Simulation summary

With r2SCAN+rVV10 on r2SCAN geometries, we obtain for the recoil ejection of Sr from the surface of bare tetragonal SrTiO3(001), TiO2-ended (kick along the outward normal to the Sr atom, which has 12 Sr-O bonds to the surface and lies 1.85 Å below the highest atom, 1.21 nm² cell at 0 K) (remark: not checked against measurements) an E_removal (neutral Sr to infinite separation, unrelaxed) of 11.31 eV.
Calculations on an O atom (bonded to 2 In and 1 Zn; 3.84 Å from the defect) at interstitial H (charge +1; as a hydroxyl; nearest metals In at 2.6 Å, In at 2.7 Å, In at 3.0 Å, In at 3.1 Å and In at 3.1 Å) in indium zinc oxide (amorphous, 2 In per 1 Zn) with HSE06 on r2SCAN geometries (remark: such values missed their lab check; a learned potential made the glass; includes a lasting rearrangement of the glass) yield a ¹⁷O quadrupolar coupling constant C_Q of -2.73 MHz.
With r2SCAN+rVV10, we obtain for 3-atom zinc cluster on the (111) surface of aluminum (lowest flat-lying form) a smallest Zn-Zn separation within the cluster of 2.57 Å, a shortest bond length to surface Al of 2.62 Å, a net spin magnetisation of the cluster by Hirshfeld partitioning of 0.0 Bohr magnetons and an adhesion energy relative to the free cluster frozen in its supported geometry (positive = bound) of 3.31 eV.
With RPBE, we obtain for diffusion of the pair of substitutional Sb and a vacancy on Si sites along the coincidence interface of tetragonal MoSi2(110) with Si-terminated 3C-SiC(111) (matched at 4:9 surface cells, rotated by 0.1°, SiC strained by -2% and -2.3%) (remark: the same calculation in r2SCAN missed its lab check; an idealized interface) a migration barrier E_m, [-111] direction of 1.78 eV, an in-plane hopping barrier perpendicular to [-111] of 1.78 eV, a minimum migration barrier over directions, relative to the bulk value of 0.89 eV and a migration barrier in the easiest direction minus the bulk's, plus the segregation energy of -0.18 eV.
With DD-PBE0 on HSE06 geometries, we obtain for Nb on Si's site in zinc-blende SiGe (F-43m) (an ordered alloy, charge -1, spin 1, about Td symmetry, nucleus: Si with 4 Ge at 2.40 Å, 6.79 Å from the atom with the most spin, mean of 12 alike, the lower in isotropic coupling's size of 2 such) (remark: the isotropic part lacks core polarization) a ²⁹Si Fermi contact term of -0.95 MHz and a silicon-29 dipolar hyperfine coupling constant (A∥ − A_iso)/2 of -0.04 MHz.
With r2SCAN ΔSCF on HSE06 geometries, we obtain for an Al atom (bonded to 1 F at 1.77 Å, 4 O at 1.94 to 2.29 Å and 1 As at 2.58 Å; bonded to the added F; 1.3 Å into the amorphous Al2O3 from the interface) at an As dangling bond (backed by one Al, one Ga and one In) with added F (charge -2; 0.1 Å into the In0.5Ga0.5As from the interface) in a stack of Al2O3 on As-terminated In0.5Ga0.5As(001) (remark: atoms' shifts narrowly missed their lab check; one small model of the interface; the alloy is an ordered stand-in; the passivant doesn't stay bonded at the defect; the defect has rebonded away from its first site; the frozen core made Al's shifts 12% off in test molecules) an Al 2p XPS peak shift toward higher binding energy from the average position inside the amorphous Al2O3 before the defect is introduced of -0.97 eV.
Calculations on a C atom (bonded to 3 C, and to Rh of the surface) of intact adsorbed Pt(MeCp)Me3 on bare Rh(111) surface (coverage 1.01 per nm²) with r2SCAN on r2SCAN+rVV10 geometries (remark: partly dissociated, with a bond stretched by over 18%) yield a Bader charge on C in the ground state of -0.07 e, a Bader charge on C in the core-hole state, including the charge of the hole of -1.01 e and a number of electrons gained by the adsorbate on core-hole formation from Bader analysis, which overestimates the charge transfer of 0.96.
With rev-vdW-DF2, we obtain for solid Os(C14H15)(C5Me5) (C14H15 has SMILES Cc1c2c(c(C)[c-]3cccc13)CCC2) (molecular crystal, space group P-1, 2 formula units per primitive cell, hypothetical packing copied from the Ru analogue) (remark: this method missed its lab check on differences between like compounds; melting and decomposition are ignored; this method overstates metal-organics' vapor pressures, on average over tenfold; this functional's sublimation energies depend on the pseudopotentials) a log10 of the 25 °C saturation vapor pressure in Pa of -5.8, a log10 of the 125 °C saturation vapor pressure in Pa of 0.0, a log10 of the 175 °C saturation vapor pressure in Pa of 2.0, a log10 of the 225 °C saturation vapor pressure in Pa of 3.5 and a T_sub at a vapor pressure of 1 Torr of 452 K.